Simulation summary

Crystal & System & Theory & Remark & Result \\
\hline
amorphous indium gallium zinc oxide with an atomic ratio of In:Ga:Zn = 1:3:2 & nearest metal to an H on metal at an O vacancy holding one H (charge -1; with two electrons trapped on metals) & HSE06 ΔSCF on r2SCAN geometries & not checked against measurements; a learned potential made the glass; without the cell's charged background, about 0.2 eV higher per unit of positive charge; some sites may ionize in a larger cell; some sites aren't minima in HSE06; some sites include a lasting rearrangement of the glass; most sites are probably less stable than at charge +1 & core-level Zn 2p binding-energy shift (relative to its element's mean in the defect-free film, mean over 6 sites where that is Zn) -0.05 eV; core-level Zn 2p binding-energy shift (relative to its element's mean in the defect-free film, lowest of 6 sites where that is Zn) -0.38 eV; core-level Zn 2p binding-energy shift (relative to its element's mean in the defect-free film, highest of 6 sites where that is Zn) 0.19 eV \\
amorphous InGaZnO4 & Zn atom (neighbours O at 1.84, 1.87 and 1.96 Å; nearest metal Ga at 3.05 Å; 2.42 Å from the defect) at an O vacancy (charge +2; the missing O was bonded to 2 In and 1 Zn; nearest metals In at 1.9 Å, In at 2.3 Å, Zn at 2.4 Å, Ga at 3.4 Å and Ga at 3.5 Å) & HSE06 ΔSCF on r2SCAN geometries & not checked against measurements; a learned potential made the glass; includes a lasting rearrangement of the glass; without the cell's charged background, about 0.2 eV higher per unit of positive charge & core-level Zn 2p binding-energy shift (relative to its element's mean in the defect-free film) 0.84 eV \\
amorphous indium gallium zinc oxide with an atomic ratio of In:Ga:Zn = 1:3:6 & Zn atom (neighbours O at 1.94, 2.00 and 2.03 Å; H at 1.67 Å; nearest metal Zn at 2.75 Å; 1.67 Å from the defect) at an O vacancy holding one H (charge +1; as H on metal; the missing O was bonded to 1 Ga and 3 Zn; nearest metals Zn at 1.8 Å, Zn at 1.9 Å, Zn at 2.3 Å, Ga at 2.8 Å and Zn at 3.3 Å) & r2SCAN ΔSCF & not checked against measurements; a learned potential made the glass; without the cell's charged background, about 0.2 eV higher per unit of positive charge & core-level Zn 2p binding-energy shift (relative to its element's mean in the defect-free film) 0.48 eV \\
amorphous indium gallium zinc oxide with an atomic ratio of In:Ga:Zn = 1:1:4 & Zn atom (neighbours O at 1.88, 1.89 and 1.97 Å; nearest metal Zn at 2.95 Å; 2.38 Å from the defect) at an O vacancy (charge +2; the missing O was bonded to 1 In and 3 Zn; nearest metals In at 2.0 Å, Zn at 2.4 Å, Zn at 2.4 Å, Zn at 2.5 Å and Zn at 3.1 Å) & HSE06 ΔSCF on r2SCAN geometries & not checked against measurements; a learned potential made the glass; without the cell's charged background, about 0.2 eV higher per unit of positive charge & core-level Zn 2p binding-energy shift (relative to its element's mean in the defect-free film) 1.20 eV \\